We ran rev-vdW-DF2 on MgSn5O6 [P4mm] and found that its formation energy per atom is -1.61 eV/atom.